Q: What does r2SCAN+U give for the (001) surface of Mg4VO5 in I4/m?
A: The E_ads(H2O) on a metal or metalloid ion is -0.68 eV, the E_ads(CO) on a metal or metalloid ion is -1.26 eV and the adsorption energy difference (CO minus H2O) at a metal or metalloid cation site is -0.58 eV.

Task: estimate the r²SCAN result for the (001) facet of SrMgSi in Pnma.
Answer: surface energy γ 0.80 J/m2